Formula  System  Theory  Result
gaseous PbOCl2⁻  doublet, anion of: dichlorooxolead  ωB97X-D3(BJ)  Hirshfeld charge on Pb 0.27 e; Hirshfeld charge on O -0.40 e; net charge on each Cl atom from Hirshfeld population analysis -0.44 e; integrated spin density on the Pb atom (Hirshfeld partitioning) 0.02; integrated spin density on the O atom (Hirshfeld partitioning) 0.95; Hirshfeld atomic spin population of each Cl 0.01
gaseous PbH  name: lead monohydride  ωB97X-D3(BJ)  Hirshfeld charge on Pb 0.16 e; Hirshfeld charge on H -0.16 e; integrated spin density on the Pb atom (Hirshfeld partitioning) 0.98; integrated spin density on the H atom (Hirshfeld partitioning) 0.02